Measurements on bulk MoIr (Pmma) find a band gap of 0 eV (a metal, no gap).
Task: estimate the LDA (VWN) result for MoIr(110) (P4/mmm, no. 123) (9.7 Å thick film).
Answer: theoretical band-gap energy 0.00 eV